First-principles data

crystal; space group; case; functional; result; expt.
Ge6SSe3Te2; P1; -; hybrid DFT (HSE06); "calculated maximum bandgap in the neighbourhood of the Fermi energy 0.805 eV; calculated energy gap between occupied and unoccupied states 0.805 eV"; -
zinc-blende ZnS; -; -; B1WC; "calculated maximum bandgap in the neighbourhood of the Fermi energy 3.265 eV; calculated energy gap between occupied and unoccupied states 3.265 eV"; band gap 3.6 eV (β, 0 K)
YScTl2Te4; P2/m; neutral Tl-on-Y antisite, 32-atom cell; revM06; calculated maximum bandgap in the neighbourhood of the Fermi energy 1.413 eV; -
Mg4HfSnO8; F-43m; -; DFT (r2SCAN); "calculated maximum bandgap in the neighbourhood of the Fermi energy 3.359 eV; calculated energy gap between occupied and unoccupied states 3.359 eV"; -